DFT results

gas-phase ion-pair formation e⁻ + Te(NMe2)(OH) → Te(NMe2)⁺ + OH⁻ + e⁻; r²SCAN-D4//ωB97X-D3(BJ) (remark: not checked against measurements); reaction threshold energy from thermochemistry at 0 K: 8.43 eV
gas-phase dissociative ionization e⁻ + AlEt → Al + C2H5⁺ + 2 e⁻; CCSD(T)//ωB97X-D3(BJ) (remark: not checked against measurements); reaction threshold energy from thermochemistry at 0 K: 10.86 eV